Calculated properties

Bi$_{3}$RbF$_{10}$ (No. 225) by r2SCAN -> mean atomic volume 15.5 A^3/atom
LiCsBr$_{2}$ (No. 129) by HSE06 -> calculated minimum vertical gap between the valence and conduction bands 5.63 eV, volumetric mass density 3.67 g cm⁻³, decomposition energy (negative if stable) 7 meV per atom
YRhB (P-6m2) by r2SCAN -> volumetric mass density 6.87 g cm⁻³, energy of cohesion 5.89 eV atom⁻¹, DOS at E$_{F}$ 0.79 per eV per atom
AlFe$_{2}$Sc$_{4}$Si$_{3}$ (No. 11) by r2SCAN -> volumetric mass density 3.93 g cm⁻³, decomposition energy (negative if stable) 51 meV per atom, energy of cohesion 4.91 eV atom⁻¹, DOS at E$_{F}$ 0.51 per eV per atom